Ru(PhEt)(chd) adsorbed on Ru(0001) precovered with 7.5 O per nm², 1.59 nm² cell, PhEt: ethylbenzene, chd: 1,3-cyclohexadiene by rev-vdW-DF2 → shortest bond from adsorbate C to surface Ru 2.23 Å, longest C-C bond length within the adsorbate 1.54 Å, longest Ru-C bond length within the adsorbate 2.32 Å